Calculated properties

According to r2SCAN+rVV10 on r2SCAN geometries, an excess W atom in non-crystalline HfAl<sub>2</sub>O<sub>5</sub> (q = +4, mean over supercells) (remark: not checked against measurements; a learned potential made the glass; a saddle is unconfirmed; a lower path may be missing) has a barrier to migrate 10 Å from its lowest site of 6.69 eV. According to PBEsol on HSE06 geometries, the Sc–O complex (Sc<sub>Si</sub>–O<sub>i</sub>) in 4H-SiC (polytype: 4H, site: Si (k), charge: 0, electron spin: 1/2, symmetry: ~Cs) has a net spin on all the C atoms of 0.76 electrons, a net spin on all the O atoms of 0.07 electrons, a net spin on all the Sc atoms of 0.09 electrons and a net spin on all the Si atoms of 0.08 electrons. At the harmonic transition-state theory on RPBE//rev-vdW-DF2 level, the reaction NiCp2* → Ni(Cp)* + (Cp)* on Ni/Si-terminated NiSi(111) precovered with 2.6 H per nm² (1.54 nm² of surface per periodic cell) (remark: any barrier to entering the layer is left out; DFT didn't follow the whole path; may be too fast, as any rise to the separated fragments isn't counted) shows a log10 of the reaction probability per collision from the gas (300 °C, if the layer doesn't block it) of -16.7. According to binary-encounter-Bethe (BEB) theory on Hartree-Fock orbitals with an ωB97M-V threshold, gaseous In(PH3) (name: (phosphine)indium) (remark: this method missed its lab check) has a peak total electron-impact ionization cross section of 10.5 Å². According to hybrid DFT (HSE06), the vacancy–H complex (v<sub>O</sub>–H<sub>i</sub>) in ordered Hf<sub>0.5</sub>Zr<sub>0.5</sub>O<sub>2</sub> [Pc] (O site, 1 Hf + 2 Zr neighbours at a mean 2.11 Å, net moment 0 μB at charge +1 and 1 μB at charge 0) (remark: one charge is never the lowest (negative U); the host also self-traps holes; such values missed their lab check) has an emission width at 0 K (hole capture at charge 0) of 0.51 eV. At the HSE06 on r2SCAN geometries level, Bi on P's site at the In core of the 90° Shockley partial in InP [F-43m] (Burgers vector 1/6⟨112⟩, line along ⟨110⟩, glide plane (111), core structure: glide set, with the double-period reconstruction, one defect per 16.7 Å of line) (remark: the same calculation in r2SCAN missed its lab check in Si; the core shifts or is rebuilt, so it depends on the defects' spacing; includes the potential of a charged line, which depends on the cell) shows a binding energy to the dislocation (positive if they attract, Fermi level 0.82 eV above the valence band) of 1.06 eV and a binding energy to the dislocation (positive if they attract, Fermi level 1.35 eV above the valence band) of 0.71 eV. According to r2SCAN ΔSCF, a vacancy of As next to interstitial H in zinc-blende AlAs [F-43m] (charge 0, atom: As with 4 Al at 2.47 to 2.53 Å, 3.8 Å from the defect) (remark: such values missed their lab check; one k-point can split like atoms by about 0.3 eV) has a core-level As 3d binding-energy shift (relative to the perfect crystal) of 0.12 eV, an initial-state part of the As 3d shift (relative to the perfect crystal) of 0.19 eV and a final-state (screening) part of the As 3d shift (relative to the perfect crystal) of -0.07 eV. According to DFT (r2SCAN), the Si-O pair (Si on Ir's site and O off-centre on a vacant Ir site) in Ir [Fm-3m] (108-site supercell, 2.97 Å apart, on lattice sites 2.72 Å apart, sharing 1 host neighbour, O beside 3 Ir) (remark: this method missed its lab check on indium's pairs in Cu and Ag; may include binding to the vacancy beside O; the interaction reaches far, so further shells and periodic images may matter) has a binding energy (positive if they attract) of 0.246 eV. At the G0W0@ωB97X-D3(BJ)//ωB97X-D3(BJ) level, gaseous HfF3(NH2) (name: amidotrifluorohafnium) (remark: not checked against measurements) shows a binding energy of occupied level 1 (counted from the highest, with levels of like energy grouped) of 10.7 eV, a binding energy of occupied level 2 (counted from the highest, with levels of like energy grouped) of 14.1 eV, a binding energy of occupied level 3 (counted from the highest, with levels of like energy grouped) of 14.8 eV, a binding energy of occupied level 4 (counted from the highest, with levels of like energy grouped) of 15.4 eV, a binding energy of occupied level 5 (counted from the highest, with levels of like energy grouped) of 15.9 eV and a binding energy of occupied level 6 (counted from the highest, with levels of like energy grouped) of 17.1 eV. According to transition-state theory with Eckart tunneling on r2SCAN-D4//ωB97X-D3(BJ), the reaction Ru(C2H5)(C5H5)(CO)2 + GeH<sub>4</sub> → RuH(C5H5)(CO)2 + GeH<sub>3</sub>CH<sub>2</sub>CH<sub>3</sub> in the gas phase (remark: not checked against measurements; part of the path wasn't followed, so the barrier may be higher) has a log10 of the rate constant in cm³ molecule⁻¹ s⁻¹ (100 °C, high-pressure limit) of -39.0, a log10 of the rate constant in cm³ molecule⁻¹ s⁻¹ (200 °C, high-pressure limit) of -33.5, a log10 of the rate constant in cm³ molecule⁻¹ s⁻¹ (300 °C, high-pressure limit) of -30.0 and a log10 of the rate constant in cm³ molecule⁻¹ s⁻¹ (400 °C, high-pressure limit) of -27.4. According to rev-vdW-DF2, an ordered monolayer of the carboxylic acid C12H25NO2 (R-COOH → RCOO* + ½ H2, R = 11-aminoundecyl) on bare Ni(111) substrate (molecules packed at 3.85 per nm², 1 to a cell) (remark: not checked against measurements; uncertain by about 0.2 μB) has a change in the ferromagnetic slab's spin moment on coating of 0.1 μB per molecule. According to BEEF-vdW on rev-vdW-DF2 geometries, an ordered monolayer of the thiol C12H23F3S (R-SH → RS* + H*, R = 12,12,12-trifluorododecyl, H* on a surface anion) on bare rutile TiO2(110) (remark: not checked against measurements; sensitive to the slab's thickness; a small difference, which magnifies errors; at one density or more, not every molecule is bonded to the surface; at one density or more, protons moved, so the layer isn't quite the equation's product) has a reaction energy per added molecule (on going from 3.49 to 3.92 per nm², negative if favourable) of -2.4 eV. At the DFT (r2SCAN) level, the recoil ejection of Br from the surface of initially bare Si(100), with buckled dimers (p(2×2)), then modified (added Br: 3.4 per nm²) (kick along the outward normal to the Br atom, which has 1 Br-Si bond to the surface and is outermost, 1.18 nm² cell at 0 K) (remark: Bader's method divides the host's own bonds unreliably) shows a mean Bader charge of the Si bonded to it (before the kick) of 0.56 e. According to DD-r2SCAN + one-dimensional multiphonon theory with HSE06 coupling, the Mg–vacancy complex (Mg<sub>Ga</sub>–v<sub>Ga</sub>) in monoclinic Ga<sub>2</sub>O<sub>3</sub> (4-fold O-coordinated Ga site (mean distance 1.84 Å) and 6-fold O-coordinated Ga site (mean distance 2.00 Å), total magnetic moment 2 μB for q = -2 and 1 μB for q = -3, metastable configuration for q = -3) (remark: the pair isn't bound at some charges; the host also self-traps holes; its two charges lie on unlike sites; from an extrapolated curve; other routes probably dominate; such values missed their lab check badly, and real capture can be far faster) has a direct multiphonon capture cross-section at 300 K (hole capture at charge -3) of 7.8e-22 cm². According to DFT (r2SCAN), an interstitial P atom in MgO [Fm-3m] (q = -1) has a distance from P to O (the nearest O) of 1.64 Å, a stretching force constant between P and O (the nearest O) of 28.9 eV/Å², a distance from P to Mg (the 3 nearest Mg) of 2.23 Å and a stretching force constant between P and Mg (the 3 nearest Mg) of 12.9 eV/Å². At the DFT (r2SCAN) level, C on As's site next to interstitial H in CuAu-I ordered InGaAs2 [P-4m2] (In and Ga in alternate (001) planes (the real alloy is mostly random), charge 0, Cs symmetry, local vibrational mode: the 6th highest of 6) (remark: the structure may be metastable in r2SCAN) shows a share of the mode's kinetic energy (on the defect's C) of 0.83, a share of the mode's kinetic energy (on the defect's H) of 0.07, a share of the mode's kinetic energy (on a Ga 2.01 Å from the defect's C) of 0.04, a share of the mode's kinetic energy (on an In 2.21 Å from the defect's C, the higher in share of 2 such) of 0.02, a share of the mode's kinetic energy (on an In 2.21 Å from the defect's C, the lower in share of 2 such) of 0.02 and an angle of the motion from the c axis (for the defect's C) of 49 degrees.